Simulation summary

According to r2SCAN meta-GGA, WTiB (Cmcm) has an atomic volume of 12.3 Å³/atom.
According to r2SCAN meta-GGA, Y6Bi17TcO36 (P1) has an atomic volume of 17.2 Å³/atom.